DFT-HSE06 gives NaSn(C2O4)F·H2O in P-1 a calculated VBM–CBM gap of 3.91 eV.
GW (G0W0@r2SCAN) gives Zr(AsO4)F in C2/m a calculated VBM–CBM gap of 7.56 eV.